bare C54-TiSi2(001), surface Ti atom (bonded to 7 Si, and to F of the adsorbate; 0.1 Å above the adsorbate-free surface's top heavy atom) beside reacted SF4 (split into S (on Si and Ti), 3 × F (on Ti) and F (on Si and Ti)), coverage 0.64 per nm² by r²SCAN+rVV10 (remark: the thin slab distorts; the surface is metastable, as it has a lower form; other products may be lower) => shortest bond length Ti-Si 2.65 Å, longest bond length Ti-Si 2.90 Å, bond length Ti-F (to the adsorbate) 1.80 Å